DFT results

Compound	Space group	System	Theory	Remark	Surface energy [J/m²]
(100)-oriented HfTiO4 surface	P21, No. 4	slab thickness = 9.7 Å	PBEsol	-	1.4
(100)-oriented VMoCo2Si2 surface	Pmn21, No. 31	slab thickness = 5.3 Å	MACE-MPA-0 (machine-learned potential)	-	2.7
Cr3S4	C2/m	(001) surface, 5.2 Å film	PBEsol	not the ground state	1.2
(11-20)-oriented CdHgSSe surface	P3m1, No. 156	slab thickness = 8.6 Å	r²SCAN+SOC	doubtful: it includes the strain energy of another functional's geometry	0.3
PbSnSe2	P4/nmm	(100) surface, 8.7 Å film	PET-OMat-S (machine-learned potential)	-	0.2
ScTaO4	C2/c	(010) surface, 5.4 Å film	SevenNet-0 (machine-learned potential)	-	0.9
(100)-oriented ZnSnO3 surface	C2/m, No. 12	slab thickness = 12.6 Å	optB86b-vdW+U	doubtful: it includes the strain energy of another functional's geometry	0.9
(11-20)-oriented SrZn2AsSb surface	P3m1, No. 156	slab thickness = 8.7 Å	PBEsol	-	0.5
(010)-oriented ZrNb3 surface	Cmmm, No. 65	slab thickness = 7.2 Å	MACE-MPA-0 (machine-learned potential)	-	1.7
(100)-oriented TiAl3-type NbGa3 surface	-	slab thickness = 7.7 Å	PBEsol	doubtful: it includes the strain energy of another functional's geometry	1.8
(010)-oriented C54 TiSi2 surface	Fddd, No. 70	slab thickness = 10.3 Å	revPBE	doubtful: it includes the strain energy of another functional's geometry	1.8
(100)-oriented ZrGa3 surface	I4/mmm, No. 139	slab thickness = 3.9 Å	SevenNet-l3i5 (machine-learned potential)	-	1.3
(001)-oriented Ta2NbC3 surface	I4/mmm, No. 139	slab thickness = 6.7 Å	PBE	-	1.5
(100)-oriented YTaO4 surface	I-4m2, No. 119	slab thickness = 6.0 Å	SevenNet-l3i5 (machine-learned potential)	-	0.8
(10-10)-oriented ZnO surface	-	slab thickness = 8.5 Å	PBE+D3	doubtful: it includes the strain energy of another functional's geometry	1.1
(010)-oriented NaLiH4N2 surface	Fdd2, No. 43	slab thickness = 8.4 Å	PBE	doubtful: it includes the strain energy of another functional's geometry	0.2
(010)-oriented Ga2AsCl surface	Pmn21, No. 31	slab thickness = 8.4 Å	PBE+D4	doubtful: the cell's symmetry or starting geometry may have kept it from a lower structure	0.9
(001)-oriented monoclinic HfO2 surface	P21/c, No. 14	slab thickness = 10.3 Å	MACE-MPA-0 (machine-learned potential)	-	1.2
(11-20)-oriented FePt surface	R-3m, No. 166	slab thickness = 9.4 Å	PBEsol	-	2.3
(11-20)-oriented Hg5SSe4 surface	R3m, No. 160	slab thickness = 6.5 Å	PBEsol	-	0.2
(110)-oriented zinc-blende HgTe surface	-	slab thickness = 11.7 Å	PBE	-	0.1
(001)-oriented orthorhombic InS surface	-	slab thickness = 7.9 Å	MACE-MPA-0+D3(BJ) (machine-learned potential)	-	0.5
wurtzite AlN	P63mc	(10-10) surface, 16.2 Å film	PBEsol+D3	doubtful: it includes the strain energy of another functional's geometry	2.6
L10 NiPt	P4/mmm	(101) surface, 17.4 Å film	CHGNet 0.3.0 (machine-learned potential)	-	1.2